Simulation summary

Q: What does r2SCAN+rVV10 give for FrNpSe₂ (space group P6₃/mmc)?
A: The V_zz(Fr) is -35.4 ×10²¹ V/m², the (V_xx − V_yy)/V_zz at the Fr site is 0.03, the V_zz(Se) is -0.57 ×10²¹ V/m² and the (V_xx − V_yy)/V_zz at the Se site is 0.67.

Q: What does r2SCAN+rVV10 give for Y₄C₂Se (space group R-3m)?
A: The V_zz(C) is 0.48 ×10²¹ V/m², the (V_xx − V_yy)/V_zz at the C site is 0.00, the V_zz(Se) is 4.86 ×10²¹ V/m² and the (V_xx − V_yy)/V_zz at the Se site is 0.00.

Q: What does DFT (r2SCAN) give for MnZn₁₅ (space group P-6m2)?
A: The V_zz(Mn) is -0.07 ×10²¹ V/m², the (V_xx − V_yy)/V_zz at the Mn site is 0.00, the abs(C_Q) for Mn is 0.584 MHz and the max. NQR freq. (Mn) is 0.175 MHz.

Q: What does DFT (r2SCAN) give for ScZrPdAu (space group Pmm2)?
A: The V_zz(Sc) is -0.26 ×10²¹ V/m², the (V_xx − V_yy)/V_zz at the Sc site is 0.74, the abs(C_Q) for Sc is 1.38 MHz, the max. NQR freq. (Sc) is 0.278 MHz, the V_zz(Zr) is -1.10 ×10²¹ V/m² and the (V_xx − V_yy)/V_zz at the Zr site is 0.73.

Q: What does DFT (r2SCAN) give for Y₁₂Co₆Si (space group Im-3)?
A: The V_zz(Y) is -5.04 ×10²¹ V/m², the (V_xx − V_yy)/V_zz at the Y site is 0.22, the V_zz(Co) is 6.14 ×10²¹ V/m², the (V_xx − V_yy)/V_zz at the Co site is 0.80, the abs(C_Q) for Co is 62.3 MHz and the max. NQR freq. (Co) is 12.4 MHz.

Q: What does r2SCAN+U give for LiAc2CoO6 (space group I4/mmm)?
A: The V_zz(Li) is 0.02 ×10²¹ V/m², the (V_xx − V_yy)/V_zz at the Li site is 0.18, the abs(C_Q) for Li is 0.020 MHz, the max. NQR freq. (Li) is 0.010 MHz, the V_zz(Co) is 16.6 ×10²¹ V/m² and the (V_xx − V_yy)/V_zz at the Co site is 0.26.

Q: What does r2SCAN+U give for NaFe₃(CO₃)₄ (space group R32)?
A: The V_zz(Na) is -0.66 ×10²¹ V/m², the (V_xx − V_yy)/V_zz at the Na site is 0.00, the abs(C_Q) for Na is 1.65 MHz, the max. NQR freq. (Na) is 0.826 MHz, the V_zz(Fe) is 13.0 ×10²¹ V/m² and the (V_xx − V_yy)/V_zz at the Fe site is 0.24.

Q: What does r2SCAN+rVV10 give for C₁₂H₁₃CdI₂N₅ (space group P-1)?
A: The V_zz(Cd) is 4.89 ×10²¹ V/m² and the (V_xx − V_yy)/V_zz at the Cd site is 0.73.

Q: What does r2SCAN+rVV10 give for MgSn3Cl8 (space group C222)?
A: The V_zz(Mg) is 0.059 ×10²¹ V/m², the (V_xx − V_yy)/V_zz at the Mg site is 0.49, the abs(C_Q) for Mg is 0.284 MHz and the max. NQR freq. (Mg) is 0.082 MHz.

Q: What does DFT (r2SCAN) give for BaSr2WO6 (space group P21/c)?
A: The V_zz(Ba) is -16.3 ×10²¹ V/m², the (V_xx − V_yy)/V_zz at the Ba site is 0.35, the abs(C_Q) for Ba is 93.1 MHz, the max. NQR freq. (Ba) is 47.5 MHz, the V_zz(Sr) is -6.60 ×10²¹ V/m² and the (V_xx − V_yy)/V_zz at the Sr site is 0.88.

Q: What does DFT (r2SCAN) give for NiRhGe₂ (space group Pmn2₁)?
A: The V_zz(Ni) is 1.37 ×10²¹ V/m², the (V_xx − V_yy)/V_zz at the Ni site is 0.22, the abs(C_Q) for Ni is 5.37 MHz, the max. NQR freq. (Ni) is 2.70 MHz, the V_zz(Rh) is 3.93 ×10²¹ V/m² and the (V_xx − V_yy)/V_zz at the Rh site is 0.64.

Task: estimate the r2SCAN+U result for Li₂CuPtO₄ (space group P2/m).
Answer: V_zz(Cu) -10.9 ×10²¹ V/m², (V_xx − V_yy)/V_zz at the Cu site 0.19, abs(C_Q) for Cu 58.1 MHz and max. NQR freq. (Cu) 29.2 MHz

Task: estimate the DFT (r2SCAN) result for MgCu3Ga3 (space group R-3).
Answer: V_zz(Mg) 2.61 ×10²¹ V/m², (V_xx − V_yy)/V_zz at the Mg site 0.00, abs(C_Q) for Mg 12.6 MHz, max. NQR freq. (Mg) 3.77 MHz, V_zz(Cu) 2.70 ×10²¹ V/m² and (V_xx − V_yy)/V_zz at the Cu site 0.43

Task: estimate the DFT (r2SCAN) result for ordered Ga₀.₅Al₀.₅ (space group I4₁/amd).
Answer: V_zz(Ga) 2.86 ×10²¹ V/m², (V_xx − V_yy)/V_zz at the Ga site 0.00, abs(C_Q) for Ga 11.8 MHz, max. NQR freq. (Ga) 5.91 MHz, V_zz(Al) -0.17 ×10²¹ V/m² and (V_xx − V_yy)/V_zz at the Al site 0.00

Q: What does DFT (r2SCAN) give for HoAuSn (space group P6₃mc)?
A: The V_zz(Sn) is 9.47 ×10²¹ V/m² and the (V_xx − V_yy)/V_zz at the Sn site is 0.00.

Q: What does r2SCAN+U give for La₂MgMnO₆ (space group R-3)?
A: The V_zz(La) is 7.43 ×10²¹ V/m², the (V_xx − V_yy)/V_zz at the La site is 0.00, the abs(C_Q) for La is 37.0 MHz, the max. NQR freq. (La) is 7.94 MHz, the V_zz(Mg) is 0.28 ×10²¹ V/m² and the (V_xx − V_yy)/V_zz at the Mg site is 0.00.

Q: What does r2SCAN+U give for TiV₃Sb₂(PO₄)₆ (space group P1)?
A: The V_zz(Ti) is 7.14 ×10²¹ V/m², the (V_xx − V_yy)/V_zz at the Ti site is 0.46, the abs(C_Q) for Ti is 42.7 MHz and the max. NQR freq. (Ti) is 8.95 MHz.

Task: estimate the r2SCAN+rVV10 result for Fr₄FeGa₃S₈ (space group P1).
Answer: V_zz(Fe) -1.23 ×10²¹ V/m² and (V_xx − V_yy)/V_zz at the Fe site 0.20

Task: estimate the r2SCAN+U result for Bi₂FeGaO₆ (space group P1).
Answer: V_zz(Fe) -3.10 ×10²¹ V/m², (V_xx − V_yy)/V_zz at the Fe site 0.49, V_zz(Ga) -3.60 ×10²¹ V/m², (V_xx − V_yy)/V_zz at the Ga site 0.95, abs(C_Q) for Ga 14.9 MHz and max. NQR freq. (Ga) 8.48 MHz

Q: What does r2SCAN+U give for Cs₂Zn₃PuF₁₂ (space group C2/m)?
A: The V_zz(Cs) is -0.42 ×10²¹ V/m², the (V_xx − V_yy)/V_zz at the Cs site is 0.93, the abs(C_Q) for Cs is 0.035 MHz and the max. NQR freq. (Cs) is 0.007 MHz.

Task: estimate the DFT (r2SCAN) result for SrSeO4 (space group Cmce).
Answer: V_zz(Sr) -2.55 ×10²¹ V/m², (V_xx − V_yy)/V_zz at the Sr site 0.94, abs(C_Q) for Sr 18.8 MHz, max. NQR freq. (Sr) 2.90 MHz, V_zz(Se) -0.63 ×10²¹ V/m² and (V_xx − V_yy)/V_zz at the Se site 0.85

Q: What does DFT (r2SCAN) give for Ti₂MnCo (space group P4/mmm)?
A: The V_zz(Ti) is 0.66 ×10²¹ V/m², the (V_xx − V_yy)/V_zz at the Ti site is 0.05, the abs(C_Q) for Ti is 3.97 MHz, the max. NQR freq. (Ti) is 0.849 MHz, the V_zz(Mn) is 1.97 ×10²¹ V/m² and the (V_xx − V_yy)/V_zz at the Mn site is 0.01.

Q: What does DFT (r2SCAN) give for Nb₃Fe₈Ni (space group R3m)?
A: The V_zz(Ni) is -0.78 ×10²¹ V/m², the (V_xx − V_yy)/V_zz at the Ni site is 0.00, the abs(C_Q) for Ni is 3.07 MHz and the max. NQR freq. (Ni) is 1.54 MHz.

Task: estimate the r2SCAN+U+rVV10 result for TlMoHBr₆ (space group C2).
Answer: V_zz(Tl) 8.56 ×10²¹ V/m², (V_xx − V_yy)/V_zz at the Tl site 0.56, V_zz(Mo) 4.36 ×10²¹ V/m², (V_xx − V_yy)/V_zz at the Mo site 0.08, abs(C_Q) for Mo 2.32 MHz and max. NQR freq. (Mo) 0.695 MHz